According to r²SCAN+rVV10, one NO molecule in densified vitreous SiO2 (at the transition state in the bottleneck of one simulation cell, within a ring of 8 Si and 8 O, centered 1.68 Å from the nearest atom of the unperturbed glass, shortest contact N···O 2.36 Å) (remark: the glass is a bond-switching model; the search can miss sites where the gas takes an electron or reacts; a lower path may be missing) has a Bader charge q_mol of the molecule of -0.05 e, a fraction of the free-molecule spin retained on the molecule of 0.95, an intramolecular bond distance of 1.167 angstrom, a Δr_max of the host atoms of 1.01 angstrom, a host strain energy of 0.67 eV and a residual network strain energy once the penetrant is removed of 0.08 eV.